| compound | symmetry | case | theory | result |
|---|---|---|---|---|
| Hg2TeBr3 | P21/c | neutral Li interstitial, 24-atom cell | r2SCAN+D3(BJ) | max. displacement of host atoms 1.423 Å |
| Ca$_{2}$MnSe$_{3}$ | Cmcm | - | PBEsol+DMFT | largest local d moment surviving at long times in the paramagnet 4.725 Bohr magnetons; maximum instantaneous local moment of a d shell 4.755 Bohr magnetons |